Calculated properties

the reaction CH2CH(CH)O* → CHCH(CH)O* + H* on Ir(100) was studied in RPBE//rev-vdW-DF2, where its activation barrier relative to the adsorbed reactant equals 0.64 eV.
Within r²SCAN on HSE06 geometries, a complex of Ti incorporated on the Si sublattice and Mg incorporated on the Si sublattice in 4H-carborundum (4H polytype, charge -1, spin 1/2, on the quasi-cubic site of Si and the quasi-cubic site of Si, about C1 symmetry, nucleus: C with 3 Si at 1.81 to 1.82 Å and 1 Mg at 2.07 Å, 3.47 Å from the atom with the most spin) (remark: in a test radical the isotropic part was over 25% off the all-electron value) is found to have an isotropic HFCC for ¹³C of 5.49 MHz and an axial component b of the carbon-13 hyperfine tensor (A∥ = a + 2b) of 4.31 MHz.